Si7C6Ge (space group R3m) was studied in rSCAN (remark: doubtful: it includes the strain energy of another functional's geometry), where its formation energy equals -0.13 eV atom⁻¹. P₂PbSi (space group P3m1, trigonal) was studied in r2SCAN (remark: doubtful: it includes the strain energy of another functional's geometry), where its formation energy equals -0.01 eV atom⁻¹. NbS₂Se₂W (space group P-6m2, hexagonal) was studied in LDA (remark: doubtful: it includes the strain energy of another functional's geometry), where its formation energy equals -0.89 eV atom⁻¹. Within MACE-MPA-0 (machine-learned potential), O₈RhSbSr₄ (space group C2/m, monoclinic) is found to have a formation energy of -2.32 eV atom⁻¹. Ge₂Pb₃Sn (space group P3m1, trigonal) was studied in PET-MAD-S 1.6 (machine-learned potential), where its formation energy equals 0.19 eV atom⁻¹. Within PBEsol, Cd₂HgSe₃ (space group P3m1, trigonal) is found to have a formation energy of -0.44 eV atom⁻¹. MoNbSi₆Ti (space group P2, monoclinic) was studied in WC, where its formation energy equals -0.62 eV atom⁻¹. B₂NP (space group P3m1, trigonal) was studied in PET-OMat-S (machine-learned potential), where its formation energy equals -0.28 eV atom⁻¹. Measurements on Li2C2 (orthorhombic, Immm) find a formation enthalpy of -59.5 kJ/mol (298.15 K). LiC (space group Fm-3m) was studied in PBEsol, where its formation energy equals 2.00 eV atom⁻¹. Within PBE, CoCuNiPt (space group Pmmm, orthorhombic) is found to have a formation energy of 0.01 eV atom⁻¹. TiBi2S6 (space group Fdd2) was studied in LDA (remark: doubtful: it relaxed to a cell whose proportions differ from the given one's by over 8%), where its formation energy equals -0.46 eV atom⁻¹. Within r2SCAN, HfNb2N3 (space group I4/mmm) (remark: doubtful: it includes the strain energy of another functional's geometry) is found to have a formation energy of -1.48 eV atom⁻¹. Within revPBE, NbRe₂ (space group P-3m1, trigonal) is found to have a formation energy of 0.12 eV atom⁻¹. Experiment gives NbN (phase not stated) a formation enthalpy of -56.2 kcal/mol, or -1.22 eV/atom (298 K). Within PBE, niobium nitride (space group Fm-3m, cubic) is found to have a formation energy of -1.01 eV atom⁻¹. Within PBE, CdHgS₄Zn₂ (space group Cm, monoclinic) (remark: doubtful: it includes the strain energy of another functional's geometry) is found to have a formation energy of -0.55 eV atom⁻¹. Within r2SCAN, ordered Ta₀.₂₅Nb₀.₇₅P (space group Imm2, orthorhombic) (remark: doubtful) is found to have a formation energy of -1.07 eV atom⁻¹.